Simulation summary

Calculations on Cd3PbS4 [Pm-3m] with PBEsol (remark: doubtful: the cell and its end members may not have kept one structure) yield an E_mix (ref. PbS and CdS, both Fm-3m) of 52.88 meV/atom.